SrSO4 in P6422, at 600 K / r²SCAN / median speed of the phonons responsible for heat conduction along the hardest heat-flow direction: 2.2 km/s